AuMoZrHf (P4mm, no. 99)
functional: SevenNet-0 (machine-learned potential)
remark: doubtful: it relaxed to a cell whose proportions differ from the given one's by over 8%
ΔHf: -0.44 eV per atom

GaCd3Au4Mg4 (P-43m, no. 215)
functional: MACE-MPA-0 (machine-learned potential)
volume per atom: 22.6 Å3/atom

Sn4BN3 (Pm-3m, no. 221)
functional: r²SCAN
N(E) within ~0.2 eV of EF: 0.193 states/eV per atom

AlInZrHf (P4mm, no. 99), at the lattice parameters of HfTiInAl
functional: MS2
N(E) within ~0.2 eV of EF: 0.651 states/eV per atom
Fermi velocity averaged over the Fermi surface: 4.293 10⁵ m/s

Sr2BaBPO3 (P6_3mc, no. 186)
functional: r2SCAN+D3(BJ)
highest phonon frequency at q = 0 for the cell used in the calculation: 1251 cm-1
E_mix (ref. Sr3BPO3 and Ba3BPO3, both P63/mmc): -2.840 meV per atom

D022 Al3V, uniaxial strain ε = -0.8% along [100]
functional: r²SCAN
remark: without LO-TO splitting
highest optical phonon frequency at Γ: 405 cm-1

Ge2N2O (Cmc21)
functional: r²SCAN
calculated lowest direct bandgap: 3.526 eV

In2Ga4As5Sb (P3m1, no. 156)
functional: HSE06
calculated VBM–CBM gap: 0.00 eV